First-principles data

| Compound | Symmetry | Case | Method | Remark | Result |
|---|---|---|---|---|---|
| HoFe₆Ge₆ | Cmcm, no. 63 | - | r2SCAN | - | average vacancy-set energy 1.06 eV |
| Ti8C5 | R-3m | (01-12) surface | RPBE | - | RPBE adsorption energy of H -1.04 eV |
| B2 IrGa | - | (211) facet | r2SCAN | - | surface formation energy 1.37 J/m² |
| Hf₃TiV₈ | Cm, no. 8 | (112) facet | r2SCAN | - | surface formation energy 2.14 J/m² |
| V2Cr2C3 | C2/m | - | r2SCAN | - | modulus of rigidity 137 GPa; Young modulus 334 GPa |
| Tb(SeO₃)I | Pnma, no. 62 | - | G0W0 from r2SCAN | 4f levels left out | one-shot GW band gap 5.69 eV |
| NiIn₂Se₄ | P-3m1, no. 164 | - | r2SCAN+rVV10 | - | formation enthalpy -0.57 eV/atom |
| CaNi2O3(O2) | Pmmn | (101) surface | r2SCAN | - | surface formation energy 0.62 J/m² |
| HgBeTe₂ | I-42d, no. 122 | - | a search for surface states (r2SCAN+rVV10) | may differ on a face or cut of like energy | computed energy depth to which empty surface states extend into the bandgap 0.00 eV; computed in-gap extent of occupied surface states above the bulk VBM 0.00 eV; computed combined extension of occupied and unoccupied surface states into the gap 0.00 eV |
| CaZnGa3 | I-4m2 | - | r2SCAN+rVV10 | - | Wulff shape elongation 1.07; equilibrium morphology flatness 1; dominant facet family's share of the equilibrium crystal shape (ECS) area 45 %; mean specific surface energy of the Wulff polyhedron 1.096 J/m²; 5 nm particle formation energy -0.282 eV/atom; equilibrium crystal shape (ECS) sphericity Ψ 0.95 |
| Zn₁₆Si₁₆Sb₃₁N | P1, no. 1 | non-spin-polarized | HSEsol | - | formation enthalpy -0.01 eV/atom |
| Bi2MoO6 | Pca21 | - | r2SCAN | - | bulk modulus B 46 GPa |